Computed values

Calculations on TiSi2C3 (space group P3m1) (at 15 GPa) with PET-OMAD-S (machine-learned potential) yield a mean lattice thermal conductivity at 300 K of 123.2 W/(m K), a lattice thermal conductivity across the c axis at 300 K of 158.4 W/(m K), a lattice thermal conductivity along the c axis at 300 K of 52.76 W/(m K) and a mean lattice thermal conductivity at 300 K with a single isotope of each element of 139.0 W/(m K).